Calculated properties

Q: What does DFT (r2SCAN) give for Pt6Si5 (P21/m) (-1% uniaxial strain along [010])?
A: The density of electronic states g(E) within roughly 0.4 eV on either side of the Fermi level is 0.149 states/eV per atom, the total energy per atom referenced to zero strain is 0.679 meV atom⁻¹ and the uniaxial normal stress (compression negative) is -1.511 GPa.

Task: estimate the SevenNet-l3i5 (machine-learned potential) result for triclinic ZrGe2S2O4 (P1, no. 1).
Answer: enthalpy of formation -1.6 eV/atom

Task: estimate the DFT-LDA result for a nanosheet of hafnium vanadium sulfide (HfVS4).
Answer: electron work function 5.9 eV

Task: estimate the MACE-MPA-0 (machine-learned potential) result for trigonal Cd4SSeTe2 (P3m1, no. 156).
Answer: volume per atom 32 Å³/atom